Simulation summary

formula, space group, system, method, "S–Ga bond length at the defect (64-site supercell, single k-point) [Å]"
CuAu-I ordered InGaAs2, P-4m2, "S on As's site next to a vacancy of Ga, In and Ga in alternate (001) planes (the real alloy is mostly random), charge -2, Cs symmetry", PBEsol at r²SCAN's lattice, 2.363